## w-BN (P63mc), +3.38% shear strain between [1-100] and [11-20]
non-SCC DFTB (tight binding) results
E(ε) − E(0): 7.034 meV atom⁻¹
shear stress σ_s: 10.45 GPa

## Heusler MgNi2In, biaxially strained by +1.5% in the (001) plane, cell otherwise fixed
PBEsol results
remark: doubtful: it includes the strain energy of another functional's geometry
E(ε) − E(0): 17.93 meV atom⁻¹

## tetragonal ordered Ge0.125Si0.875 (I-42m), (001) in-plane biaxial strain of -1.5%
GFN1-xTB (tight binding) results
E(ε) − E(0): 4.169 meV atom⁻¹
mean biaxial stress (tension positive): -2.028 GPa

## Ba3ZrTi2O9 (Cmmm), -1.6% uniaxial strain along [100]
rigid-ion Morse (force field) results
E(ε) − E(0): 2.880 meV atom⁻¹
uniaxial stress σ (positive in tension): -4.320 GPa

## rhombohedral GeSi6 (R3m), shear strain of +4.5% between the [11-20] and [1-100] directions
Tersoff (force field) results
E(ε) − E(0): 7.464 meV atom⁻¹
shear stress σ_s: 2.604 GPa

## rock-salt HfN (Fm-3m), -1% biaxial strain in the (001) plane
PET-OMat-S (machine-learned potential) results
E(ε) − E(0): 4.369 meV atom⁻¹
mean biaxial stress (tension positive): -6.181 GPa

## tetragonal ordered Sc0.6In0.2Ga0.2N (I4mm), uniaxially strained by +1% along [001], zero transverse strain
PBE results
E(ε) − E(0): 1.038 meV atom⁻¹
uniaxial stress σ (positive in tension): 2.800 GPa

## orthorhombic ordered Mg0.5Zn0.5O (Pmn21), -2.4% axial strain in the [001] direction
r²SCAN+rVV10 results
E(ε) − E(0): 2.129 meV atom⁻¹
uniaxial stress σ (positive in tension): -2.253 GPa

## monoclinic VBrCl (Cm), -0.5% axial strain in the [100] direction
MACE-MPA-0+D3(BJ) (machine-learned potential) results
remark: doubtful
E(ε) − E(0): 0.117 meV atom⁻¹
uniaxial stress σ (positive in tension): -0.320 GPa

## orthorhombic PbSnSTe (Pmm2), (001) in-plane biaxial strain of +1%
SevenNet-l3i5 (machine-learned potential) results
E(ε) − E(0): 1.091 meV atom⁻¹
mean biaxial stress (tension positive): 0.542 GPa

## tetragonal MnFe5Ni6 (P4/mmm), (001) in-plane biaxial strain of -3%
MACE-MPA-0 (machine-learned potential) results
E(ε) − E(0): 16.79 meV atom⁻¹
mean biaxial stress (tension positive): -8.329 GPa

## cubic AlB3As4 (P-43m), (001) in-plane biaxial strain of -1.5%
rSCAN results
remark: doubtful: it includes the strain energy of another functional's geometry
E(ε) − E(0): 7.003 meV atom⁻¹

## In2AlSbAs2 (P3m1), +0.8% biaxial strain in the (0001) plane
PBEsol results
E(ε) − E(0): 1.189 meV atom⁻¹
mean biaxial stress (tension positive): 0.846 GPa

## InAl3N4 (Cm), -0.5% uniaxial strain along [001]
PBE+D3(BJ) results
E(ε) − E(0): 0.229 meV atom⁻¹
uniaxial stress σ (positive in tension): -1.253 GPa

## lead(II) oxide, two-dimensional (2D) nanosheet, uniaxial strain of +1% parallel to the shortest primitive vector
r2SCAN results
E(ε) − E(0): 0.433 meV atom⁻¹
uniaxial membrane stress (negative in compression): 0.478 N/m

## trigonal GeSi2 (P-3m1), biaxially strained by -3.6% in the (0001) plane, cell otherwise fixed
PET-MAD-S 1.6 (machine-learned potential) results
E(ε) − E(0): 38.21 meV atom⁻¹
mean biaxial stress (tension positive): -8.821 GPa

## orthorhombic HfZrTiN3 (Imm2), -1.5% axial strain in the [100] direction
SevenNet-l3i5 (machine-learned potential) results
E(ε) − E(0): 2.492 meV atom⁻¹
uniaxial stress σ (positive in tension): -4.744 GPa

## orthorhombic ordered Sr0.5Ca0.5CO3 (Pmc21), biaxially strained by +2.25% in the (001) plane, cell otherwise fixed
r2SCAN results
E(ε) − E(0): 5.684 meV atom⁻¹
mean biaxial stress (tension positive): 3.631 GPa

## rhombohedral Ta2NbN3 (R32), (10-10) in-plane biaxial strain of +1.6%
PBEsol results
E(ε) − E(0): 12.94 meV atom⁻¹
mean biaxial stress (tension positive): 11.98 GPa

## SiO2 (C2221), +1% uniaxial strain along [001]
WC results
E(ε) − E(0): 0.165 meV atom⁻¹
uniaxial stress σ (positive in tension): 0.567 GPa

## tetragonal Ba3SnS5 (I4/mcm), (001) in-plane biaxial strain of +3%
PET-OMAD-S+D3(BJ) (machine-learned potential) results
E(ε) − E(0): 7.543 meV atom⁻¹
mean biaxial stress (tension positive): 1.464 GPa

## monoclinic ordered GeS0.75Se1.25 (C2), biaxially strained by +2% in the (001) plane, cell otherwise fixed
SevenNet-l3i5 (machine-learned potential) results
E(ε) − E(0): 3.019 meV atom⁻¹
mean biaxial stress (tension positive): 0.832 GPa

## rhombohedral ordered AlAs0.5P0.5 (R3m), (11-20) in-plane biaxial strain of +0.5%
SevenNet-0+D3(BJ) (machine-learned potential) results
E(ε) − E(0): 0.471 meV atom⁻¹
mean biaxial stress (tension positive): 0.704 GPa

## orthorhombic Fe3CoNi (Fmm2), (100) in-plane biaxial strain of -1.2%
MEAM (force field) results
E(ε) − E(0): 0.728 meV atom⁻¹
mean biaxial stress (tension positive): -0.747 GPa

## orthorhombic VNbO4 (Pmmm), (001) in-plane biaxial strain of +0.5%
SevenNet-l3i5 (machine-learned potential) results
E(ε) − E(0): 0.732 meV atom⁻¹
mean biaxial stress (tension positive): 2.001 GPa

## tetragonal Cu2CdGeTe4 (I-4), (110) in-plane biaxial strain of -0.75%
PET-OMAD-S (machine-learned potential) results
E(ε) − E(0): 0.764 meV atom⁻¹
mean biaxial stress (tension positive): -0.613 GPa

## orthorhombic Ni4Pt2Si3 (Amm2), -0.5% axial strain in the [010] direction
MACE-MPA-0 (machine-learned potential) results
E(ε) − E(0): 0.130 meV atom⁻¹
uniaxial stress σ (positive in tension): -0.665 GPa

## Si5C3 (P-43m), +3% biaxial strain in the (001) plane
PBEsol+D3 results
E(ε) − E(0): 20.72 meV atom⁻¹
mean biaxial stress (tension positive): 8.516 GPa

## orthorhombic ordered Si0.5Sn0.5 (Pmma), (001) in-plane biaxial strain of -0.8%
PBEsol results
E(ε) − E(0): 1.278 meV atom⁻¹
mean biaxial stress (tension positive): -0.862 GPa

## monoclinic YInN2 (C2/m), uniaxially strained by +2% along [100], zero transverse strain
MACE-MPA-0 (machine-learned potential) results
E(ε) − E(0): 5.007 meV atom⁻¹
uniaxial stress σ (positive in tension): 5.656 GPa

## monoclinic In4AlGa3N7P (Pm), (001) in-plane biaxial strain of +4.5%
GFN1-xTB (tight binding) results
E(ε) − E(0): 22.87 meV atom⁻¹
mean biaxial stress (tension positive): 4.965 GPa

## α-silicon nitride (P31c), biaxially strained by -3.6% in the (0001) plane, cell otherwise fixed
PBEsol results
E(ε) − E(0): 48.88 meV atom⁻¹
mean biaxial stress (tension positive): -21.91 GPa